First-principles data

In2SnTe4S [P1, triclinic] | B1WC (remark: doubtful: it includes the strain energy of another functional's geometry) | energy of mixing from In2SnS5 and In2SnTe5 in the P1 structure 16.62 meV/atom